molybdenum (Mo) (Im-3m), substitutional Pt on the Mo site at the 1/2⟨111⟩ edge dislocation, Burgers vector 1/2⟨111⟩, line along ⟨112⟩, glide plane (110), one defect per 7.7 Å of line
functional: DFT (PBEsol)
nearest-neighbor distance of Pt in the bulk: 2.77 Å
q_Löwdin(Pt), bulk: 0.33 e

metallic rhodium (Rh) (Fm-3m), Pt_Rh at the 60° 1/2⟨110⟩ dislocation, Burgers vector 1/2⟨110⟩, line along ⟨110⟩, glide plane (111), one defect per 8.0 Å of line
functional: DFT (PBEsol)
nearest-neighbor distance of Pt at the dislocation core: 2.61 Å
Loewdin partial charge of the platinum atom at the dislocation core: 0.26 e
core-centre distance of the minimum-energy site: 5.4 Å
excess Voronoi cell volume at its preferred segregation site in the solute-free core: 7.0 %